crystal	case	functional	remark	result
isolated He⁰–O⁰ atom pair	lowest-lying state found, unrestricted orbitals	scalar-relativistic r2SCAN	-	expectation value of S² at a separation of 0.05 Å 0.00; expectation value of S² at a separation of 0.07 Å 0.00; expectation value of S² at a separation of 0.1 Å 0.00; expectation value of S² at a separation of 0.125 Å 0.00; expectation value of S² at a separation of 0.15 Å 0.00; expectation value of S² at a separation of 0.2 Å 0.00
isolated As⁰–Rh⁰ atom pair	lowest electronic state found, interaction energy divided by the bare nuclear Coulomb repulsion	scalar-relativistic r2SCAN	not checked against measurements	φ(r = 0.3 Å) 0.130; φ(r = 0.35 Å) 0.101; φ(r = 0.4 Å) 0.0805; φ(r = 0.45 Å) 0.0655; φ(r = 0.5 Å) 0.0519; φ(r = 0.6 Å) 0.0331
isolated Si⁰–Rb⁰ atom pair	lowest state found, head-on (180° c.m. scattering), c.m. energies	scalar-relativistic LDA	not checked against measurements	internuclear separation at closest approach for E = 1 eV 2.135 Å; internuclear separation at closest approach for E = 3 eV 1.910 Å; internuclear separation at closest approach for E = 10 eV 1.613 Å; internuclear separation at closest approach for E = 30 eV 1.333 Å; internuclear separation at closest approach for E = 100 eV 1.025 Å; internuclear separation at closest approach for E = 300 eV 0.741 Å
wurtzite GaN	H–Sc complex (H_i–Sc_Ga), charge state -1, Cs symmetry	r²SCAN	-	mean H–Ga distance (defect H to 2 Ga neighbours) 1.850 Å; total spin moment m_spin 0 μB
Al_Si substitutional defect at the coincidence-site-lattice interface of Si-terminated CoSi2(111) and Ru(0001)	A = 0.86 nm² per solute, coincidence lattice of 7:13 surface meshes, azimuthal rotation 5.2°, Ru strained by 2% and 2%	r²SCAN	not checked against measurements; an idealized interface, with no sites tried inside the Ru; the conductor would break within itself first	E_seg,FS (substitutional site in bulk CoSi2, solute on the CoSi2 fracture surface, negative if favourable) -0.05 eV
the gas-phase dissociative electron attachment e⁻ + BBr3(thf) → BBr3⁻ + THF	thf: tetrahydrofuran	r2SCAN-D4//ωB97X-D3(BJ)	not checked against measurements	thermochemical reaction threshold ΔE(0 K) -0.28 eV
amorphous InGaZnO4 of low density (5.24 g/cm³)	O atom (bonded to 2 In and 1 Zn at 2.00 to 2.08 Å), defect-free, quenched sample 8	LAK on r2SCAN geometries	such values missed their lab check; a learned potential made the glass	oxygen-17 quadrupolar coupling C_Q 5.74 MHz
H⁺ release from C3H4N2 forming C3H3N2⁻ in aqueous medium	ligand, in any protonation state: imidazole	ωB97M-V/C-PCM//B3LYP-D4 with no outer waters and a literature proton hydration energy	the same calculation in ωB97M-V/SMD missed its lab check	negative base-10 logarithm of the acid dissociation constant at 25 °C 17.7
tetragonal (P4mm) BaTiO3(001) sandwiched between short-circuited Cr(001) electrodes	17 cation planes thick, ending in BaO, bcc Cr strained to fit the film, abrupt single-domain model, polarity named as it started, planes counted from the interface that the polarization points away from	r2SCAN+rVV10	not checked against measurements; the film lost most of its polarization as it relaxed	Fermi-level density of states of cation layer 1 0.050 per eV per cation; Fermi-level density of states of cation layer 2 0.42 per eV per cation; Fermi-level density of states of cation layer 3 0.0065 per eV per cation; Fermi-level density of states of cation layer 4 0.63 per eV per cation; Fermi-level density of states of cation layer 5 0.0083 per eV per cation; Fermi-level density of states of cation layer 6 0.66 per eV per cation
layer of N adatoms on the (111) surface of NiSi with mixed Ni-Si termination	surface cell area 1.16 nm²	RPBE//rev-vdW-DF2	not checked against measurements	average formation energy per adsorbed species at 0.9 per square nanometre, relative to N2 in the gas phase -0.29 eV; average formation energy per adsorbed species at 3.5 per square nanometre, relative to N2 in the gas phase -0.25 eV
anatase (TiO2)	substitutional Cu on the Ti site (CuTi), charge +1, spin 2, about Cs symmetry, nucleus: O with 3 Ti at 1.90 to 2.04 Å, 3.87 Å from the atom with the most spin, mean of 2 alike	r2SCAN on HSE06 geometries	a lower, rearranged state exists; in a test radical the isotropic part was over 25% off the all-electron value	a_iso(¹⁷O) -3.68 MHz; ¹⁷O axial hyperfine parameter b with A∥ = a + 2b -2.49 MHz
(101) face of alpha-cristobalite SiO2 carrying 4.9 hydroxyls per square nanometre as single silanols	O atom (in ClH2HfO2; bonded to H and Hf; one of 2 alike) of the adsorbed product of the step O-HfCl2(OH)* + H2O → O-HfCl(OH)2* + HCl (earlier: HfCl4 binds at O-H and loses Cl as HCl, then H2O replaces the grafted group's Cl with OH, releasing HCl), areal coverage of 0.61 per square nanometer	r2SCAN+rVV10	the product may have lower forms	d_O-H 0.95 Å; d_O-Hf 1.89 Å; vertical position with respect to the top non-H surface atom prior to adsorption 2.6 Å